Calculated properties

- Cu2GaAl3 in P-4m2, (001) surface plane, terminated by a half layer of Cu over 2 Al: r²SCAN work function 4.19 eV
- Ti3Ni4 in R-3, (11-20) surface, ending in Ti over Ni: r²SCAN work function 3.84 eV
- Y3Co4B4N3 in I4/mmm, (101) surface plane, terminated by Co over B, N and Y: r²SCAN work function 3.84 eV
- LaMnCoSi2 in I-4m2, (001) surface, ending in Si over MnCo: r²SCAN work function 4.96 eV
- Nb2Zn3Al in R-3m, (01-12) surface plane, terminated by a half layer of Nb over 2 Zn: r²SCAN work function 4.13 eV
- YPd2GeSi in I4mm, (001) surface, ending in half a plane of Ge over Y: r²SCAN work function 4.27 eV
- Zr5AlPb3 in P6_3/mcm, (10-11) surface plane, terminated by a half layer of Pb over Zr2Al: r²SCAN work function 3.80 eV
- Hf3Cu4Si4 in Immm, (001) surface plane, terminated by a half layer of Hf over HfSi2: r²SCAN work function 3.42 eV
- CoBe5 in F-43m, (111) surface plane, terminated by Be over Be and Co: r²SCAN work function 5.09 eV
- CaBiCr2O8 in I-4m2, (101) surface, ending in Ca over 2 O: r²SCAN work function 3.44 eV
- Y4C5 in Pbam, (110) surface, ending in C over C and Y: r²SCAN work function 3.55 eV
- Zr6CN in P-31c, (2-1-12) surface plane, terminated by 2 Zr over Zr: r²SCAN work function 3.73 eV